DFT results

The initial uptake of tricarbonyl(2,3-dimethylbutadiene)ruthenium after the inhibitor aniline (100 Pa; a full layer wherever it stays) on bare TiN(100) compared with a-Si3N4 terminated by 4.3 NH2 and 4.3 NH groups per nm² (p_precursor = 10 Pa) was studied in transition-state theory on r²SCAN+rVV10 (no better than guessing on published processes) (remark: this method missed its lab check on sticking probabilities; first steps on ideal surfaces, not a film's selectivity; one patch of a glass that a learned potential made; the slab has a lower form; this approach missed its lab check on selectivity; uptake on TiN(100) is rough), where its log₁₀ of the uptake-rate ratio of TiN(100) to Si3N4 at 150 °C equals -30.4, its log₁₀ of the uptake-rate ratio of TiN(100) to Si3N4 at 250 °C equals -25.1 and its log₁₀ of the uptake-rate ratio of TiN(100) to Si3N4 at 350 °C equals -21.4.